DFT results

HfO2: polar orthorhombic HfO2 with 1 La, 1 O, 1 Y and 2 H added, and 2 Hf removed, in charge state −2, structure 14740b by PBEsol => energy relative to the initial configuration -0.47 eV
Si: silicon with 1 Na added and 3 Si removed, in charge state −1, structure dd873f by PBEsol => energy relative to the initial configuration -2.34 eV
SiC: 4H-SiC with 2 C added and 1 Si removed, structure 0620be by PBEsol => energy relative to the initial configuration 0.80 eV
GaN: GaN with 1 C and 3 F added, in charge state −1, structure 7d1802 by PBEsol => energy relative to the initial configuration -2.59 eV
MoTe2: monolayer MoTe2 with 3 Mo added, structure 42ba8f by r²SCAN => energy relative to the initial configuration -0.38 eV
AlN host cell + 3 N + 1 Sc + 1 Si − 2 Al (total charge +1, structure ID 905931) by PBEsol => energy relative to the initial configuration 0.68 eV
Al2O3: α-Al2O3 with 2 N added and 1 O removed, in charge state −2, structure e1553f by PBEsol => energy relative to the initial configuration -0.06 eV
SiO2: α-quartz with 3 C added, structure 6b2c42 by PBEsol => energy relative to the initial configuration -6.41 eV
Ge: germanium with 3 O added, structure 7c01a7 by r²SCAN => energy relative to the initial configuration -0.33 eV
ZrO2: monoclinic ZrO2 with 1 N, 1 Ti and 1 H added, and 1 Zr removed, in charge state −2, structure 6b4539 by PBEsol => energy relative to the initial configuration -2.31 eV